Computed values

With HSE06-D3(BJ)//r²SCAN+rVV10, we obtain for the etch step (*O)3Si(OH) + H2O(g) + H2O(g) → (*O)2Si(OH)2 + *OH + H2O(g) (H2O breaking the Si-O back bond, with a second H2O as the proton's relay) on amorphous SiO₂ with a surface OH density of 4.1 nm⁻² (at the Si that starts bonded to O at 1.60, O at 1.63, O at 1.64 and O at 1.64 Å, whose 1.64 Å bond breaks, 1.45 nm² cell) (remark: not checked against measurements; one patch of a glass that a learned potential made; one site of one small amorphous model; the surface is metastable, as it has a lower form) a coadsorption energy E_coads of both reactant molecules (negative = bound) of -1.35 eV, a ΣE(isolated products) − ΣE(isolated reactants) of -0.46 eV, an energy of the separated products relative to the separated reactants for the best site found of -1.18 eV and an energy of the adsorbed products relative to the separated reactants of -0.86 eV. Calculations on the etch step *ZrF5 + *O + HF(g) + HF(g) → *ZrF5-F + *O-H + HF(g) (HF splitting its H-F bond over ZrF5 and O, with a second HF as the proton's relay) on fluorinated monoclinic ZrO2(-111), with 18.0 F per nm² (1.33 nm² cell) with rev-vdW-DF2//r²SCAN+rVV10 (remark: not checked against measurements; the surface is metastable, as it has a lower form) yield a coadsorption energy E_coads of both reactant molecules (negative = bound) of -1.25 eV. Calculations on the etch step *Al + *OH + HCl(g) + H2O(g) → *Al-Cl + H2O(g) + H2O(g) (HCl turning OH into H2O, with H2O as the proton's relay) on amorphous Al₂O₃ with an OH coverage of 7.2 nm⁻² (1.11 nm² cell) with HSE06-D3(BJ)//r²SCAN+rVV10 (remark: not checked against measurements; one patch of a glass that a learned potential made; the surface is metastable, as it has a lower form) yield a coadsorption energy of the two molecules before reaction (negative = bound) of -1.41 eV. With HSE06-D3(BJ)//r²SCAN+rVV10 with a ωB97M-V cluster correction, we obtain for the etch step (*Ge)2(*GeH)GeF + HF(g) + HF(g) → (*Ge)2GeF2 + *GeH2 + HF(g) (HF breaking the Ge-Ge dimer bond, with a second HF as the proton's relay) on Ge(100)-(2×1):H with one H per dimer atom (1.28 nm² cell) (remark: not checked against measurements) a coadsorption energy E_coads of both reactant molecules (negative = bound) of -0.86 eV, a ΣE(isolated products) − ΣE(isolated reactants) of -0.65 eV, an energy of the adsorbed products relative to the separated reactants of -1.05 eV and an E_des of the gaseous product of 0.39 eV. With RPBE//r²SCAN+rVV10, we obtain for the etch step (*Si)2(*SiH)Si(OH) + H2O(g) + NH3(g) → (*Si)(*SiH)Si(OH)2 + *SiH + NH3(g) (H2O breaking the Si-Si back bond, with NH3 as the proton's relay) on Si(100)-(2×1):H with one H per dimer atom (1.18 nm² cell) (remark: not checked against measurements) a coadsorption energy E_coads of both reactant molecules (negative = bound) of -0.28 eV, a ΣE(isolated products) − ΣE(isolated reactants) of 0.16 eV, an energy of the adsorbed products relative to the separated reactants of 0.06 eV and an E_des of the gaseous product of 0.10 eV. Calculations on the etch step (*N)2(*NH)Ti(NH2) + HF(g) + H2O(g) → (*N)2(*NH)TiF + H2O(g) + NH3(g) (HF replacing NH2, with H2O as the proton's relay; Ti in place of the reacting Si atom) on (0001)-oriented β-Si₃N₄ covered by NH₂ and NH species at respective areal densities of 6.0 and 6.0 per nm² (1.50 nm² cell) with rev-vdW-DF2//r²SCAN+rVV10 (remark: not checked against measurements) yield a coadsorption energy E_coads of both reactant molecules (negative = bound) of -1.28 eV, a ΣE(isolated products) − ΣE(isolated reactants) of -1.30 eV, an energy of the adsorbed products relative to the separated reactants of -2.03 eV and an energy cost of releasing both volatile products from the surface into the gas phase of 0.73 eV. Calculations on the etch step (*Si)2(*SiH)GeF + HF(g) + H2O(g) → (*Si)(*SiH)GeF2 + *SiH + H2O(g) (HF breaking the Ge-Si back bond, with H2O as the proton's relay) on Si₀.₅Ge₀.₅(100) (2×1) reconstruction with one H on each atom of the dimers (at a site where one Ge atom starts bonded to F at 1.76, Si at 2.40, Si at 2.41, Si at 2.45 Å, 1.22 nm² cell) with r²SCAN+rVV10 (remark: not checked against measurements; one random arrangement of the alloy) yield a coadsorption energy of the two molecules before reaction (negative = bound) of -1.06 eV. With rev-vdW-DF2//r²SCAN+rVV10, we obtain for the etch step *Hf + *OH + HF(g) + NH3(g) → *Hf-F + H2O(g) + NH3(g) (HF turning OH into H2O, with NH3 as the proton's relay) on hydroxylated monoclinic HfO2(-111), with 2.3 terminal OH, 2.3 bridging OH and 2.3 H2O per nm² (1.31 nm² cell) (remark: not checked against measurements) a coadsorption energy of the two molecules before reaction (negative = bound) of -1.98 eV, an energy change of reaction, separated reactants to products after desorption of -0.25 eV and a lowest reaction energy found among the sites, separated reactants to separated products of -0.46 eV. Calculations on the etch step *TiCl2 + *O + HF(g) + H2O(g) → *TiCl2-F + *O-H + H2O(g) (HF splitting its H-F bond over TiCl2 and O, with H2O as the proton's relay) on chlorinated (110) face of rutile-phase TiO₂ carrying 2.6 terminally bound and 2.6 bridge-bonded chlorine atoms per nm² (at a site where one Ti atom starts bonded to O at 1.83, O at 1.84, O at 1.96, O at 2.01, Cl at 2.47, Cl at 2.50 Å, 1.15 nm² cell) with HSE06-D3(BJ)//r²SCAN+rVV10 (remark: not checked against measurements; includes the strain of a crowded layer; sensitive to the slab's thickness) yield a coadsorption energy of the two molecules before reaction (negative = bound) of -2.13 eV.